First-principles data

H<sub>2</sub>O<sub>2</sub>* dissociation to 2 OH* on Rh(111) pre-covered with 6.0 Cl atoms/nm², surface cell area 1.01 nm² by optB88-vdW//rev-vdW-DF2 (remark: the same calculation in rev-vdW-DF2 missed its lab check on clean surfaces' barriers; the saddle has no imaginary mode on a rigid slab; the saddle is mainly another motion than the bond's breaking; the clean surface's value is doubtful) => ΔE<sub>a</sub>,app (covered − clean), with gas-phase reference states -0.04 eV
reaction Sc(acac)3* → Sc(acac)2* + acac* on Al/Sc-terminated Al3Sc(111) precovered with 10.3 Sc per nm², 2.03 nm² cell, acac: acetylacetonate by RPBE//rev-vdW-DF2 (remark: the saddle has no imaginary mode on a rigid slab; it binds differently on the clean surface) => ΔE<sub>a</sub>,app (covered − clean), with gas-phase reference states -6.75 eV
elementary step CH<sub>3</sub>OH* ⟶ CH<sub>2</sub>OH* + H* on a Ru(10-15) surface precovered with trimethylenemethane, C(CH2)3, at 2.2 nm⁻², 1.35 nm² cell, tmm: trimethylenemethane by r2SCAN+rVV10//rev-vdW-DF2 (remark: the same calculation in rev-vdW-DF2 missed its lab check on clean surfaces' barriers; the layer has a lower arrangement that the search missed; the barrier may be far too high, as the path may not begin at the reactant's lowest pose; counts from the reactant's rearranged layer; the top may be too high, as its layer is in a higher form than the reactant's; the search may have missed a lower arrangement of the layer) => ΔE<sub>a</sub>,app (covered − clean), with gas-phase reference states 0.53 eV
reaction Co(CO)<sub>4</sub>* → Co(CO)<sub>3</sub>* + CO* on Co/Si-terminated CoSi(100) precovered with 2.6 N(CH<sub>3</sub>)<sub>2</sub> per nm², surface cell area 1.17 nm² by r2SCAN+rVV10//rev-vdW-DF2 (remark: the same calculation in rev-vdW-DF2 missed its lab check on clean surfaces' barriers; the barrier may be too high, as the path starts above the reactants' lowest state; the saddle is mainly another motion than the bond's breaking; the slab's lower magnetic state isn't used; the clean surface's value is doubtful) => ΔE<sub>a</sub>,app (covered − clean), with gas-phase reference states 0.56 eV